crystal  space group  system  functional  theoretical minimum direct band gap [eV]
C13H6S12  P-1  at 0.5 GPa  r2SCAN+D3(BJ)  1.095
barium bismuth iodide (Ba4BiI5)  Immm, orthorhombic  -  DFT-PBEsol  1.145